First-principles data

Calculations on As_{Zn} in zinc-blende ZnS with DD-RSH-CAM yield a r_min(As–S), charge state q = 0 of 2.39 Å, a Δr(As) from the lattice site, q = 0 of 0.79 Å, a r_min(As–S), charge state q = -1 of 2.41 Å, a Δr(As) from the lattice site, q = -1 of 0.88 Å, a r_min(As–S), charge state q = -2 of 2.46 Å and a Δr(As) from the lattice site, q = -2 of 1.33 Å.